First-principles data

Q: What does hybrid DFT (HSE06) give for Hf-site Mg near the a-HfO<sub>2</sub>/a-SiO<sub>2</sub> interface (site in the amorphous SiO<sub>2</sub> film, 0.2 Å off interface 2, CN = 7 (O)) (remark: one site in one model)?
A: The total spin magnetization in charge state 0 is 0.00 μB, the shortest bond distance from the Mg atom, to a neighbouring O, charge state 0 is 1.962 angstrom and the atomic charge of Mg in the intrinsic atomic orbital basis, charge state 0 is 1.67 e.

Task: estimate the r2SCAN+rVV10//rev-vdW-DF2 result for the reaction Ru(dmbd)(CO)3* → Ru(CH3C(CH2)C(CH2)CH2)(CO)3* + H* on Ru(10-15) precovered with 11.8 H per nm² (1.69 nm² cell, dmbd: 2,3-dimethylbutadiene) (remark: the same calculation in rev-vdW-DF2 missed its lab check on clean surfaces' barriers).
Answer: E<sub>TS</sub> relative to the gas-phase reactant -1.86 eV

Q: What does ωB97X-D3(BJ) give for the gas-phase conversion of the N,N'-dimethylacetamidinate complex Rh(Me-amd)(CO) to RhH(Me-amd)(SiHCl<sub>2</sub>)(CO) by oxidative addition of SiH<sub>2</sub>Cl<sub>2</sub> (Me-amd: N,N'-dimethylacetamidinate)?
A: The distance in the product between the formerly bonded Si and H atoms is 2.00 angstrom, the residual Si···H Mayer bond order in the product after cleavage of that bond is 0.26, the length of the newly formed Rh–Si bond in the product is 2.22 angstrom, the Mayer bond order of the product's new rhodium–silicon bond is 1.04, the length of the newly formed Rh–H bond in the product is 1.58 angstrom and the Mayer bond order of the product's new rhodium–hydrogen bond is 0.70.

Q: What does r2SCAN+rVV10 give for an F atom (bonded to B) of intact adsorbed BF3 on pristine AlN(10-10) (coverage 1.08 × 10¹⁴ cm⁻²) (remark: at best metastable, as a reacted form is lower; a bond of the surface opens)?
A: The d_F-B is 1.33 angstrom and the z coordinate relative to the highest non-hydrogen atom of the slab without adsorbate is 2.1 angstrom.

Task: estimate the RPBE result for Co in No. 194 (under uniaxial tension along [0001], all other stress components relaxed) (remark: the same calculation in PBEsol missed its lab check; in PBEsol an instability sets in before the peak).
Answer: ideal strength in tension (first peak of the true stress vs. strain curve) 32.4 GPa

Task: estimate the HSE06 at r2SCAN's lattice result for a complex of substitutional Cl on the Se site and substitutional N on the Se site in cubic ZnSe (charge 0, Cs symmetry, local vibrational mode: the 3rd highest of 4, mainly a stretch of Zn-N).
Answer: harmonic frequency calculated in the 64-atom host supercell with one k-point 522 1/cm

Q: What does transition-state theory with Eckart tunneling on ωB97M-V//ωB97X-D3(BJ) give for the gas-phase reaction WOF<sub>4</sub> + PH<sub>3</sub> → WO(PH<sub>2</sub>)F<sub>3</sub> + HF (remark: this method missed its lab check on rates)?
A: The log₁₀[k<sub>∞</sub>(100 °C)/(cm³ molec⁻¹ s⁻¹)] is -30.0, the log₁₀[k<sub>∞</sub>(200 °C)/(cm³ molec⁻¹ s⁻¹)] is -26.5, the log₁₀[k<sub>∞</sub>(300 °C)/(cm³ molec⁻¹ s⁻¹)] is -24.1 and the log₁₀[k<sub>∞</sub>(400 °C)/(cm³ molec⁻¹ s⁻¹)] is -22.4.

Q: What does DFT (r2SCAN) give for the recoil ejection of Cl from the surface of initially clean α-Al<sub>2</sub>O<sub>3</sub>(0001) after substitution of O by 2 Cl (2.9 nm⁻²) (PKA: Cl with 2 Cl–Al bonds to the surface, depth from topmost atom: 0.24 Å, direction: outward normal, cell: 1.37 nm², temperature: 0 K) (remark: not checked against measurements)?
A: The neutral Cl removal energy at frozen geometry is 5.68 eV.

Task: estimate the PBEsol ΔSCF on r2SCAN+rVV10 geometries result for a C atom (in CH3AlCl; bonded to 3 H and Al) of the adsorbed product of the step O-H* + AlMe2Cl → O-AlMeCl* + CH4 on hydroxylated m-HfO<sub>2</sub>(001) at a bridging OH coverage of 7.6 nm⁻² (coverage 0.95 × 10¹⁴ cm⁻²) (remark: not checked against measurements; the product may have lower forms).
Answer: C 1s XPS chemical shift vs. gas-phase Al(CH3)2Cl (its C bonded to 3 H and Al) -1.83 eV

Q: What does spin-polarized r2SCAN+rVV10 on geometries relaxed without spin give for a thin-film GaN(0001) capacitor (wurtzite phase, LaO-terminated LaNiO<sub>3</sub>(001) electrodes, short-circuited) (thickness 8 cation planes, cubic perovskite LaNiO<sub>3</sub> lattice-matched to the film, single-domain) (remark: the same calculation in r2SCAN+rVV10 missed its lab check; an electrode reconstructed; an interface reacted; includes any change in the interface's bonding)?
A: The electron barrier with polarization pointing away from the electrode minus that with it pointing toward the electrode is 0.94 eV.

Q: What does PBEsol ΔSCF on r2SCAN+rVV10 geometries give for a surface Ga atom (bonded to 3 N, and to C of the adsorbate; 1.7 Å below the adsorbate-free surface's top heavy atom) beside reacted CO (turned into CH2NO (with NH2 from the slab, on Ga)) on NH<sub>2</sub>/H-terminated GaN(10-10) (one NH<sub>2</sub> on each top-layer Ga, one H on each top-layer N) (coverage 1.01 × 10¹⁴ cm⁻²) (remark: its lab check passed, but had no case like this; other products may be lower)?
A: The E<sub>B</sub>(Ga 2p3/2) − E<sub>B</sub>(substrate Ga 2p3/2) is 0.09 eV.

Task: estimate the DFT (r2SCAN) result for a Ga atom (bonded to 4 O; 3.26 Å from the defect) at interstitial H (charge +1; as a hydroxyl; nearest metals Ga at 2.4 Å, Zn at 2.6 Å, Zn at 2.6 Å, Ga at 2.8 Å and Zn at 3.1 Å) in amorphous InGaZnO_x (In/Ga/Zn molar ratio 1/3/6) (remark: not checked against measurements; a learned potential made the glass; without the cell's charged background, about 0.2 eV higher per unit of positive charge; with the core hole its sign may differ).
Answer: Ga 1s binding energy shift in the initial-state approximation, relative to the Ga mean in the pristine film 0.45 eV and initial-state chemical shift of the Ga 1s XPS binding energy from the same atom's defect-free value 0.02 eV

Task: estimate the DFT (r2SCAN) result for an O atom (bonded to 3 Ga; to 4 Ga without the defect; 3.52 Å from the defect) at an O vacancy holding two H (charge +2; as one H on metal and a hydroxyl; the missing O was bonded to 3 Ga; nearest metals Ga at 1.6 Å, Ga at 2.6 Å, Ga at 3.0 Å, Ga at 3.3 Å and Ga at 3.3 Å) in amorphous Ga-Zn oxide (Ga:Zn = 5:1) (remark: such values missed their lab check; a learned potential made the glass).
Answer: ¹⁷O quadrupole coupling C_Q (eQV_zz/h) 4.34 MHz and quadrupolar asymmetry 0.68

Task: estimate the PBEsol ΔSCF on r2SCAN geometries result for an O atom (bonded to 3 Hf at 2.01 to 2.12 Å; 2.9 Å from the defect's centre; 3.4 Å into the monoclinic HfO2(001) from the electrode's outer plane) at N on O's site (1.7 Å into the monoclinic HfO2(001) from the electrode's outer plane) in a stack of Ti<sub>3</sub>AlC(001)/m-HfO<sub>2</sub>(001)/Ti<sub>3</sub>AlC(001) stack (remark: atoms' shifts narrowly missed their lab check; one small model of the interface; atoms move off their sites; the stack's own moments are left out).
Answer: change in the same atom's O 1s binding energy on introducing the defect -0.13 eV, ΔE<sub>B</sub>^initial(O 1s) vs. the same atom without the defect -0.16 eV and core-hole screening contribution to the O 1s shift with respect to the same atom in the absence of the defect 0.03 eV

Q: What does rev-vdW-DF2 give for the reaction Co(tmeda)Cl2* → Co(CH3N(CH2)CH2CH2N(CH3)CH3)Cl2* + H* on Co/Si-terminated CoSi(100) precovered with 6.4 Cl per nm² (1.56 nm² cell, tmeda: tetramethylethylenediamine) (remark: this method missed its lab check on clean surfaces' barriers; the barrier may be too low, as DFT didn't follow the whole path)?
A: The transition-state energy relative to the adsorbed reactant is 1.29 eV.

Q: What does HSE06+rVV10 on r2SCAN+rVV10 geometries give for an isolated Ti atom on suspended single-layer h-BN containing a V_B, strained 6% biaxially in tension (remark: the same calculation in r2SCAN+rVV10 missed its lab check)?
A: The ΔE at the most stable site, relative to an adatom on the defect-free sheet is -11.09 eV and the energy difference between the penetration transition state and an adatom on the pristine sheet, positive if the transition state is higher is -10.93 eV.

Q: What does hybrid DFT (HSE06) give for oxygen interstitial near the heterointerface of an amorphous Al<sub>2</sub>O<sub>3</sub> film on amorphous SiO<sub>2</sub> (host: amorphous Al<sub>2</sub>O<sub>3</sub>, depth from interface 1: 2.6 Å, coordination at charge +1: 1 Al + 1 Si, at charge -2: 1 Al + 1 Si) (remark: one site in one model; shallow levels aren't counted; includes a wider rearrangement of the stack; the defect moves or rebonds away from this site; its depth differs with its charge)?
A: The energetically favored charge state with the Fermi level at the top of the valence band of amorphous Al<sub>2</sub>O<sub>3</sub> is 1 e and the stable charge state with the Fermi level at the conduction band minimum of a-Al<sub>2</sub>O<sub>3</sub> is -2 e.

Q: What does TASK give for an O vacancy near the interface of amorphous HfO2 on amorphous In2O3 (4.1 Å into the amorphous HfO2 from interface 1, at a site bonded to 4 Hf) (remark: one site in one model; one charge is only metastable; the defect moves or rebonds away from this site; a lower structure may be missing; the same calculation in HSE06 missed its lab check)?
A: The +2/0 trap level above the valence band edge of amorphous In<sub>2</sub>O<sub>3</sub> is 3.64 eV.

Task: estimate the ωB97M-V//ωB97X-D3(BJ) result for the gas-phase reaction HfI<sub>4</sub> + HBr → HfBrI<sub>3</sub> + HI (remark: this method missed its lab check on activation energies).
Answer: activation enthalpy at 298 K relative to the separated reactants on the singlet surface 28.5 kJ mol⁻¹

Q: What does ωB97M-V with measured sublimation enthalpies and rev-vdW-DF2's formation energy of the solid give for the reaction Co(iPr-dad)2(g) + 2 SiH4(g) → CoSi2(s) + 2 iPr-dad(g) + 4 H2(g) (iPr-dad: 1,4-diisopropyl-1,4-diazabutadiene) (remark: this method missed its lab check)?
A: The enthalpy change of the reaction at 298 K is -1.30 eV.

Task: estimate the r2SCAN on r2SCAN+rVV10 geometries result for a C atom (in C2H5S; bonded to 3 H and C) of reacted EtSH (split into C2H5S (on Y) and H (on O)) on fluorinated bixbyite Y<sub>2</sub>O<sub>3</sub>(111) with a bridging fluorine density of 3.1 × 10¹⁴ cm⁻² (coverage 0.52 × 10¹⁴ cm⁻²) (remark: other products may be lower).
Answer: ground-state partial charge on C from Bader analysis 0.04 e, Bader charge of C with the core hole (hole charge included) -1.11 e and adsorbate's uptake of Bader electrons in response to core ionisation (overstates the charge transfer) 0.12

Task: estimate the G0W0@ωB97X-D3(BJ)//ωB97X-D3(BJ) result for gaseous MoI5 (name: molybdenum pentaiodide) (remark: not checked against measurements).
Answer: E<sub>B</sub> of occupied level 1 (numbered from the HOMO, degenerate levels grouped) 8.2 eV, E<sub>B</sub> of occupied level 2 (numbered from the HOMO, degenerate levels grouped) 8.6 eV, E<sub>B</sub> of occupied level 3 (numbered from the HOMO, degenerate levels grouped) 9.0 eV, E<sub>B</sub> of occupied level 4 (numbered from the HOMO, degenerate levels grouped) 9.2 eV, E<sub>B</sub> of occupied level 5 (numbered from the HOMO, degenerate levels grouped) 9.6 eV and E<sub>B</sub> of occupied level 6 (numbered from the HOMO, degenerate levels grouped) 10.8 eV

Q: What does DFT (PBEsol) give for the band of the umbrella of SiH3 bonded to Si (mixed with the umbrella of SiH3 bonded to Ge; one mode per cell) at the reacting site after the step Si2H6(g) → SiH3* + SiH3* (at two bonded surface atoms (bare Si and bare Ge)) on H/Si(110) (H-capped everywhere but the reacting site) (A<sub>cell</sub> = 1.3 nm²) (remark: not checked against measurements; the product may have lower forms)?
A: The infrared band strength per cell for out-of-plane polarisation is 130 km/mol.

Q: What does r2SCAN molecular dynamics give for the recoil ejection of F from the surface of H-terminated Si<sub>0.5</sub>Ge<sub>0.5</sub>(100)-(2×1) (one H per dimer atom) after addition of 2.4 HF per nm² (kick along the outward normal to the F atom, which has 1 F-Si bond to the surface and is outermost, 1.22 nm² cell at 0 K, one trajectory after a recoil of 5.374 eV, the departing fragment being the kicked atoms with any ligands that hung on them, less any that have broken away) (remark: may be off, as the trajectory didn't conserve energy well)?
A: The maximum force holding the departing fragment back is 4.36 eV/Å and the height of the departing fragment above its starting position at the greatest restoring force is 1.52 angstrom.